DFT results

Ti2TaAlC2 (P63/mmc) was studied in WC, where its mean density of states in a window of roughly ±0.4 eV centred on E_F equals 0.347 states/eV per atom.